Computed values

Formula; Space group; System; Theory; Remark; Formation energy [eV]
cubic Li3Tl; Fm-3m; neutral Li vacancy defect (Vac_Li) (next to 4 Li and 4 Tl), 32-atom simulation cell, Li-rich chemical potentials; vdW-DF; doubtful: it includes the strain energy of another functional's geometry; 0.77
rhombohedral SrMg9Y2; R-3m; neutral Mg-on-Y antisite (Mg_Y), 48-atom supercell, referenced to the pure elements; AM05; doubtful: it includes the strain energy of another functional's geometry; 0.37
cubic Y4Sb3Bi; Pm-3m; neutral Bi self-interstitial (Bi_i), 32-atom supercell, referenced to the pure elements; HSE06; doubtful: it includes the strain energy of another functional's geometry; 4.32
monoclinic Sc4CN; P2/m; neutral C vacancy defect (Vac_C), 24-atom supercell, referenced to the pure elements; PBEsol; -; 1.95
monoclinic Ag2HgSiSe2Te2; C2; neutral Ag self-interstitial (Ag_i), 32-atom supercell, referenced to the pure elements; HSE06; doubtful: it includes the strain energy of another functional's geometry; 1.19
monoclinic Ga3Al5P5As3; Cm; neutral Ga vacancy defect (Vac_Ga) (site 3 of 3), 32-atom supercell, referenced to the pure elements; PBEsol+D3(BJ); doubtful: it includes the strain energy of another functional's geometry; 3.85
tetragonal LaCuPdSb2; P4/nmm; neutral Cu-on-Sb antisite (Cu_Sb) (4-fold site), 40-atom supercell, referenced to the pure elements; optB88-vdW; doubtful: it includes the strain energy of another functional's geometry; -0.31
triclinic In2Ga2Al3P7; P1; neutral P-on-In antisite (P_In) (site 1 of 2), 28-atom supercell, referenced to the pure elements; PBEsol+D3; doubtful: it includes the strain energy of another functional's geometry; 2.14
Ba6SSe3Te2; C2/m; neutral Ba vacancy (next to 2 S, 3 Se and 1 Te), 36-atom cell, from the pure elements; r2SCAN; -; 7.09
Sr3GeO; Imma; neutral O interstitial, 30-atom cell, from the pure elements; PBEsol+D3(BJ); doubtful: it includes the strain energy of another functional's geometry; -4.07
tetragonal AgCu5; P4/mmm; neutral Cu vacancy defect (Vac_Cu) (site 1 of 3), 54-atom simulation cell, Ag-rich chemical potentials; MACE-MPA-0 (machine-learned potential); -; 1.08
trigonal InAl3As3Sb; P3m1; neutral As-on-In antisite (As_In), 32-atom supercell, referenced to the pure elements; LDA; doubtful: it includes the strain energy of another functional's geometry; 1.53
Mg6InGa5; C2/m; neutral Ga interstitial, 24-atom cell, from the pure elements; LDA; doubtful: it includes the strain energy of another functional's geometry; 0.61
CaLa2CBi; P4/mmm; neutral Bi-on-Ca antisite, 30-atom cell, from the pure elements; PBEsol; -; 0.24
Pb8S4Se3Te; P-1; neutral Se vacancy (site 2 of 2), 32-atom cell, from the pure elements; optB86b-vdW; doubtful: it includes the strain energy of another functional's geometry; 2.47
tetragonal WCr4; I4/m; neutral W-on-Cr antisite (W_Cr), 25-atom simulation cell, W-rich chemical potentials; PBEsol; -; 0.41